| crystal | case | theory | remark | binding energy offset of the copper 2p3/2 photoemission peak from the substrate's own peak [eV] | initial-state Cu 2p3/2 chemical shift referenced to the substrate signal [eV] | Cu 2p3/2 XPS shift due to final-state effects, measured from the substrate's own peak [eV] |
|---|---|---|---|---|---|---|
| bare Cu2O(111) | surface Cu atom (bonded to H and O; 1.0 Å below the adsorbate-free surface's top heavy atom; one of 2 alike) beside reacted SiH4 (split into SiH3 (on Cu and O) and H (on Cu)), coverage 0.81 per nm² | r²SCAN ΔSCF on r²SCAN+rVV10 geometries | its lab check passed, but had no case like this; another termination may be more stable; the surface is metastable, as it has a lower form; includes a rearrangement of the slab; other products may be lower; less sure for a transition metal in a compound | 0.39 | -0.09 | 0.48 |